Calculated properties

formula, symmetry, method, remark, result
HfMnAs, #62, "r2SCAN+DMFT at 600 K with a fixed double counting, paramagnetic, with an assumed rate for phonons", -, electrical resistivity at 600 K from dynamical mean-field theory 223 μΩ-cm; Seebeck coefficient S at T = 600 K from dynamical mean-field theory 5.3 μV/K
Fe₃Co₄Ge₂, #164, "r2SCAN+DMFT at 600 K with a fixed double counting, paramagnetic, with an assumed rate for phonons", -, electrical resistivity at 600 K from dynamical mean-field theory 148 μΩ-cm; paramagnetic DMFT Seebeck coefficient at 600 K -11 μV/K
TiMn2, P63/mmc, "r2SCAN+DMFT at 600 K with a fixed double counting, paramagnetic, with an assumed rate for phonons", with mostly assumed scattering, electrical resistivity at 600 K from dynamical mean-field theory 83 μΩ-cm; paramagnetic DMFT Seebeck coefficient at 600 K 0.0 μV/K
MnCd, #221, "r2SCAN+DMFT at 600 K with a fixed double counting, paramagnetic, with an assumed rate for phonons", -, electrical resistivity at 600 K from dynamical mean-field theory 185 μΩ-cm; paramagnetic DMFT Seebeck coefficient at 600 K 33 μV/K
Hf₂ZrCo₉, #166, "r2SCAN+DMFT at 600 K with a fixed double counting, paramagnetic, with an assumed rate for phonons", with mostly assumed scattering, electrical resistivity at 600 K from dynamical mean-field theory 77 μΩ-cm
Fe3Co4Ga, P4/mmm, "r2SCAN+DMFT at 600 K with a fixed double counting, paramagnetic, with an assumed rate for phonons", -, electrical resistivity at 600 K from dynamical mean-field theory 136 μΩ-cm; Seebeck coefficient S at T = 600 K from dynamical mean-field theory -8.3 μV/K
ThFe₄Co, #187, "r2SCAN+DMFT at 600 K with a fixed double counting, paramagnetic, with an assumed rate for phonons", -, electrical resistivity at 600 K from dynamical mean-field theory 81 μΩ-cm
FeCo4Ga, C2/m, "r2SCAN+DMFT at 600 K with a fixed double counting, paramagnetic, with an assumed rate for phonons", -, electrical resistivity at 600 K from dynamical mean-field theory 105 μΩ-cm; Seebeck coefficient S at T = 600 K from dynamical mean-field theory -5.4 μV/K
CoOs₃, #221, "r2SCAN+DMFT at 600 K with a fixed double counting, paramagnetic, with an assumed rate for phonons", with mostly assumed scattering, electrical resistivity at 600 K from dynamical mean-field theory 10 μΩ-cm; Seebeck coefficient S at T = 600 K from dynamical mean-field theory -4.7 μV/K
NiPtO2, R-3m, "r2SCAN+DMFT at 600 K, paramagnetic, with an assumed rate for phonons", with mostly assumed scattering, electrical resistivity at 600 K from dynamical mean-field theory 23 μΩ-cm
Fe₄CoB₂P, #140, "r2SCAN+DMFT at 600 K with a fixed double counting, paramagnetic, with an assumed rate for phonons", -, electrical resistivity at 600 K from dynamical mean-field theory 113 μΩ-cm
YMn₄Al₈, #139, "r2SCAN+DMFT at 600 K with a fixed double counting, paramagnetic, with an assumed rate for phonons", -, electrical resistivity at 600 K from dynamical mean-field theory 99 μΩ-cm
Fe₁₁Si₅, #221, "r2SCAN+DMFT at 600 K with a fixed double counting, paramagnetic, with an assumed rate for phonons", -, electrical resistivity at 600 K from dynamical mean-field theory 201 μΩ-cm; Seebeck coefficient S at T = 600 K from dynamical mean-field theory -21.7 μV/K
ZrFe₃Si₂, #12, "r2SCAN+DMFT at 600 K with a fixed double counting, paramagnetic, with an assumed rate for phonons", -, electrical resistivity at 600 K from dynamical mean-field theory 158 μΩ-cm
Fe2CoGa, F-43m, "r2SCAN+DMFT at 600 K with a fixed double counting, paramagnetic, with an assumed rate for phonons", -, electrical resistivity at 600 K from dynamical mean-field theory 197 μΩ-cm; Seebeck coefficient S at T = 600 K from dynamical mean-field theory -11.5 μV/K
ThSc₂Co₉, #166, "r2SCAN+DMFT at 600 K with a fixed double counting, paramagnetic, with an assumed rate for phonons", with mostly assumed scattering, electrical resistivity at 600 K from dynamical mean-field theory 85 μΩ-cm